Computed values

r2SCAN gives Ga<sub>2</sub>KF<sub>6</sub> (F-43m) a magnetization M of 0.0 Bohr magnetons per atom.
PBEsol predicts that the (001) surface of NbSr<sub>2</sub>O<sub>4</sub> (I4/mmm) has a surface formation energy of 0.8 J/m².